Formula, Symmetry, Case, Method, Remark, Result
RuCl2(CO) adsorbed on I-precovered Ru(0001) with 4.9 I atoms per nm², -, supercell area of 1.02 nm², RPBE//rev-vdW-DF2, the same calculation in rev-vdW-DF2 missed its lab check on clean surfaces; an adsorbed state may be short-lived, ΔE_ads relative to the clean surface (positive = weaker adsorption) 0.79 eV
amorphous In-Ga oxide (In:Ga = 1:2), -, "O atom (of a hydroxyl; neighbours In at 2.16 Å (which has 6 O), In at 2.20 Å (5 O), Ga at 2.26 Å (6 O); H at 0.989 Å; 0.99 Å from the defect) at interstitial H (charge +1; as a hydroxyl; nearest metals Ga at 2.3 Å, In at 2.5 Å, In at 2.5 Å, Ga at 2.7 Å and Ga at 2.9 Å)", LAK on r2SCAN geometries, such values missed their lab check; a learned potential made the glass, electric quadrupole coupling constant C_Q of the O-17 nucleus -5.53 MHz; quadrupolar asymmetry 0.71
amorphous InGaZnO_x (In/Ga/Zn molar ratio 3/1/1), -, "O atom (bonded to 2 In and 1 Zn at 1.87 to 2.11 Å), quenched structure 3, no defects", r²SCAN, such values missed their lab check; a learned potential made the glass, electric quadrupole coupling constant C_Q of the O-17 nucleus 5.25 MHz; quadrupolar asymmetry 0.07
"the aqueous cleavage of the Si-N bond of Si(OH)-NH at a corner of the cage Si4(NH)6, whose other corners bear H (a cluster model of silicon nitride) by F⁻", -, "3 further explicit waters, etchant at 1 mol/L, an alternative to the lowest path found, associative path", PBE0-D3(BJ)/SMD//B3LYP-D4, this method missed its lab check; ωB97M-V's Si-N barriers are far below those from measured etch rates, "overall free-energy barrier ΔG‡ (25 °C, largest climb from the reactants or any earlier minimum) 47.7 kJ/mol"
"W (110), bare", -, "MoCl5 adsorbed on a full inhibitor layer of methanethiol (bound by MeSH → CH3S* + ½ H2; 8.1 per nm²), less one molecule per cell,, surface cell area 1.48 nm²", r2SCAN+rVV10, "not checked against measurements; the adsorbed precursor is ionized, so this holds only at about one per cell; the reference layer relaxed to a lower form", E_ads of the molecule (negative = bound) -2.66 eV
a-SiO2 surface at a coverage of 4.1 OH/nm², -, "band of the symmetric Si-Cl stretch of Cl bonded to Si (mixed with the skeletal bend at SiH bonded to two Cl and O; one mode per cell) at the reacting site after the step O-H* + SiHCl3 → O-SiHCl2* + HCl, 1.5 nm² surface cell", r2SCAN+rVV10, "one small patch, and a learned potential made the glass; the product may have lower forms; less sure, as it couples to atoms that were held", fraction of the band's vibrational character from the assigned motion 67 %
clean Ge(001)-2×1, -, "reaction SiH2Cl2(g) → SiH2Cl* + Cl* (dissociative adsorption; the two halves go to facing atoms of two dimer rows) at whichever two nearby dimer atoms give the lowest path (bare Ge and bare Ge), 2.56 nm² cell", r2SCAN+rVV10, -, "d(Si-Ge) of the new bond, product 2.38 Å; d(Cl-Ge) of the new bond, product 2.22 Å"
bare Mo(110), -, "ordered monolayer of the carboxylic acid C13H10O2 (R-COOH → RCOO* + ½ H2, R = biphenyl-4-yl), 3.58 molecules per nm², 1 per cell", r2SCAN+rVV10 on rev-vdW-DF2 geometries, not checked against measurements, bare-substrate work function 4.76 eV
InGaZnO4 with an amorphous structure, -, "Ga atom (bonded to 5 O; 3.80 Å from the defect) at an O vacancy holding one H (charge -1; as H on metal; the missing O was bonded to 1 In, 1 Ga and 1 Zn; nearest metals In at 1.9 Å, Ga at 2.1 Å, Zn at 2.1 Å, Ga at 2.8 Å and Ga at 3.2 Å)", r²SCAN, "such values missed their lab check; a learned potential made the glass; it may ionize in a larger cell; metals trap two of the electrons, and in HSE06 such forms are almost never as stable as charge +1", gallium-71 quadrupolar coupling C_Q -17.8 MHz; quadrupolar asymmetry 0.71
gaseous MoCl(CO)2⁻, -, "triplet, anion of: dicarbonylchloromolybdenum", PBE0-D3(BJ)//ωB97X-D3(BJ), "the singlet is spin-contaminated, so the true gap may differ much", S–T gap E_singlet − E_triplet (without ZPVE) 0.20 eV
bare TiN(100), -, "S atom (bonded to H and C, and to Ti of the surface) of intact adsorbed MeSH, coverage 0.86 per nm²", r2SCAN ΔSCF on r2SCAN+rVV10 geometries, "its lab check passed, but had no case like this", S 2p3/2 core-electron binding energy (CEBE) from EF on a scale anchored to one measured line 164.39 eV
tetragonal PbTiO3, P4mm, Na on Pb's site, r²SCAN, -, Bader charge of the Na atom in charge state -1 0.90 e
Cu (copper), Fm-3m, "isolated [100] nanowire with a diameter of 1.35 nm, made, 45 atoms/cell", r²SCAN, not checked against measurements, excess energy with respect to bulk at 0 K 0.397 eV/atom; (E − E_bulk)/A at 0 K (A the nominal surface area) 1.88 J m-2
perovskite CaHfO3, -, "(001) film at +3% biaxial strain, space group P21/m, pseudocubic axes a ≤ b, single domain at 0 K and fixed strain", LDA, not checked against measurements, large-signal out-of-plane permittivity over ±1 MV/cm 21.7; change in out-of-plane polarization from 0 to 1 MV/cm 1.84 μC/cm2; out-of-plane energy storage density at 1 MV/cm 0.92 J/cm³
the gas-phase dissociative ionization e⁻ + RhO → Rh⁺ + O + 2 e⁻, -, -, CCSD(T)//ωB97X-D3(BJ), not checked against measurements; a large triples correction; an atom's spin-orbit lowering may be too small, thermochemical threshold at 0 K 11.55 eV
InAl7N8, Cm, "Ca_{Al}, ordered alloy, Wyckoff position 2a, coordinated by 4 N at an average distance of 1.91 Å", r²SCAN, -, Bader charge of the Ca atom in charge state -1 1.42 e